Computed values

With PBE, we obtain for Zr2O2TeS (P21) a mean distance from S to its 11 nearest neighbours of 3.018 Å and a mean distance from Te to its 11 nearest neighbours of 3.108 Å.